Calculated properties

Crystal	Space group	Case	Theory	Remark	Result
baddeleyite (O2Zr)	-	Zr(i), charge +3, spin 1/2, about C1 symmetry, nucleus: O with 3 Zr at 2.01 to 2.10 Å, 4.0 Å from the atom with the most spin	HSE	-	¹⁷O Fermi contact term -0.94 MHz; ¹⁷O dipolar hyperfine coupling T (A∥ = a_iso + 2T) -2.84 MHz; oxygen-17 quadrupole coupling constant (QCC) -1.14 MHz; nuclear quadrupole coupling asymmetry η 0.23; integrated spin magnetization in the atom's Voronoi volume 0.019 electrons; p-orbital spin population in the atom's PAW sphere 0.009 electrons
alpha-quartz O2Si	No. 154	C(O)–Ga(Si) center, charge -1, spin 1, about C1 symmetry, nucleus: O with 1 Si at 1.57 Å and 1 Ga at 1.82 Å, 2.97 Å from the atom with the most spin	HSE	-	¹⁷O Fermi contact term -11.2 MHz; ¹⁷O dipolar hyperfine coupling T (A∥ = a_iso + 2T) -1.56 MHz; oxygen-17 quadrupole coupling constant (QCC) -4.38 MHz; nuclear quadrupole coupling asymmetry η 0.46; integrated spin magnetization in the atom's Voronoi volume 0.022 electrons; PAW-sphere s spin population of the atom 0.003 electrons
wurtzite OZn	-	N(O)–V(Zn) center, charge +1, spin 1, about C1 symmetry, nucleus: O with 4 Zn at 1.93 to 1.99 Å, 3.38 Å from the atom with the most spin	r²SCAN on HSE06 geometries	in a test radical the isotropic part was over 25% off the all-electron value	¹⁷O Fermi contact term -4.16 MHz; ¹⁷O dipolar hyperfine coupling T (A∥ = a_iso + 2T) -1.44 MHz
α-Al2O3	R-3c	C on Al's site next to a vacancy of Al, charge +3, spin 5/2, about C1 symmetry, nucleus: O with 3 Al at 1.89 to 2.00 Å, with the most spin, mean of 3 alike	r²SCAN on HSE06 geometries	in a test radical the isotropic part was over 25% off the all-electron value	¹⁷O Fermi contact term -19.0 MHz; ¹⁷O dipolar hyperfine coupling T (A∥ = a_iso + 2T) -21.7 MHz
monoclinic HfO2	No. 14	Ru(i), charge +2, spin 1, about Ci symmetry, nucleus: O with 1 Ru at 2.00 Å and 3 Hf at 2.18 to 2.21 Å, 2.0 Å from the atom with the most spin, mean of 2 alike	r²SCAN on HSE06 geometries	the ground state is unsure; in a test radical the isotropic part was over 25% off the all-electron value	¹⁷O Fermi contact term -5.37 MHz; ¹⁷O dipolar hyperfine coupling T (A∥ = a_iso + 2T) -4.98 MHz
beta-Ga2O3	-	Cu(Ga), charge 0, spin 1, on the Ga site with 6 O at a mean 2.00 Å, about Cs symmetry, nucleus: O with 3 Ga at 1.87 to 2.08 Å and 1 Cu at 1.98 Å, 1.98 Å from the atom with the most spin	PBEsol on HSE06 geometries	-	¹⁷O Fermi contact term -21.6 MHz; ¹⁷O dipolar hyperfine coupling T (A∥ = a_iso + 2T) -13.5 MHz; integrated spin magnetization in the atom's Voronoi volume 0.161 electrons
monoclinic GaInO4Zn	No. 10	F(O)–F(i) center, Ga and Zn ordered in rows, charge +1, spin 1/2, on the O site with 2 Ga and 2 Zn at a mean 1.99 Å, about C1 symmetry, nucleus: O with 1 Ga at 1.90 Å and 2 Zn at 2.00 to 2.02 Å, 2.29 Å from the atom with the most spin	r²SCAN on HSE06 geometries	in a test radical the isotropic part was over 25% off the all-electron value	¹⁷O Fermi contact term -84.2 MHz; ¹⁷O dipolar hyperfine coupling T (A∥ = a_iso + 2T) -68.2 MHz
orthorhombic N2OSi2	No. 36	Zn(Si), charge -1, spin 1/2, about C1 symmetry, nucleus: O with 2 Si at 1.62 to 1.63 Å, 2.66 Å from the atom with the most spin	r²SCAN on HSE06 geometries	in a test radical the isotropic part was over 25% off the all-electron value	¹⁷O Fermi contact term -8.91 MHz; ¹⁷O dipolar hyperfine coupling T (A∥ = a_iso + 2T) -3.51 MHz
HfZrO4	Pc	vacancy of O next to a vacancy of O, polar orthorhombic phase, Hf and Zr in alternate (001) planes, charge -1, spin 1/2, on the O site with 2 Hf and 2 Zr at a mean 2.19 Å and the O site with 2 Hf and 2 Zr at a mean 2.19 Å, about C1 symmetry, nucleus: O with 2 Hf at 2.04 to 2.13 Å and 1 Zr at 2.16 Å, 3.22 Å from the atom with the most spin	DD-PBE0 on HSE06 geometries	this charge is never the stable one	¹⁷O Fermi contact term -7.81 MHz; ¹⁷O dipolar hyperfine coupling T (A∥ = a_iso + 2T) -1.83 MHz; oxygen-17 quadrupole coupling constant (QCC) 1.31 MHz; integrated spin magnetization in the atom's Voronoi volume 0.026 electrons
anatase O2Ti	-	Al(Ti)–V(O) center, charge +2, spin 1/2, about C1 symmetry, nucleus: O with 3 Ti at 1.92 to 2.00 Å, 2.73 Å from the atom with the most spin	PBEsol on HSE06 geometries	the defect's images may have set the spin's place	¹⁷O Fermi contact term -6.06 MHz; ¹⁷O dipolar hyperfine coupling T (A∥ = a_iso + 2T) -9.04 MHz; oxygen-17 quadrupole coupling constant (QCC) -0.94 MHz; integrated spin magnetization in the atom's Voronoi volume 0.058 electrons
alpha-quartz GeO2	-	B(Ge), charge +1, spin 1, about C1 symmetry, nucleus: O with 1 B at 1.44 Å and 1 Ge at 1.81 Å, 2.41 Å from the atom with the most spin	HSE	a lower, rearranged state exists	¹⁷O Fermi contact term -16.9 MHz; ¹⁷O dipolar hyperfine coupling T (A∥ = a_iso + 2T) -27.3 MHz; integrated spin magnetization in the atom's Voronoi volume 0.448 electrons; PAW-sphere s spin population of the atom 0.008 electrons; p-orbital spin population in the atom's PAW sphere 0.386 electrons
rutile O2Sn	No. 136	V(Sn), charge -2, spin 1, about Ci symmetry, nucleus: O with 2 Sn at 2.07 to 2.10 Å, with the most spin, mean of 2 alike	HSE	this charge is never the stable one	¹⁷O Fermi contact term -25.4 MHz; ¹⁷O dipolar hyperfine coupling T (A∥ = a_iso + 2T) -67.0 MHz; oxygen-17 quadrupole coupling constant (QCC) -14.3 MHz; nuclear quadrupole coupling asymmetry η 0.69; integrated spin magnetization in the atom's Voronoi volume 0.917 electrons; PAW-sphere s spin population of the atom 0.013 electrons